Computed values

In5SnAsP2Te (P1) by DFT-r2SCAN -> V/N 30.2 Å3/atom
Co1 H6 K2 Mg1 (P-3m1), at 7.5 GPa by r²SCAN+rVV10 -> V/N 11.0 Å3/atom
Ba3CaAg4Se2Te2F4 (I4mm), +0.8% biaxial strain in the (001) plane by SCAN+rVV10 -> V/N 22.3 Å3/atom
ordered Ta0.5Nb0.5W3 (P4/mmm) by DFT-r2SCAN -> V/N 16.4 Å3/atom
ordered Mg0.5Zn0.5SnP2O8 (C2/m) by DFT-PBEsol -> V/N 11.5 Å3/atom
Na1 P2 Tl1 Zn2 (P-3m1) by DFT-HSE06 -> V/N 22.3 Å3/atom
Hf1 Nb1 O6 Pb2 (Fm-3m) by SevenNet-0 (machine-learned potential) -> V/N 14.1 Å3/atom
ordered Si0.375Ge0.625 (R3m), ε_biax = +1.5% in the (0001) plane by GFN1-xTB (tight binding) -> V/N 23.8 Å3/atom